crystal  space group  method  mean atomic volume [Å3/atom]
GdHg3Tl2  P6_322, #182  DFT-r2SCAN  26.6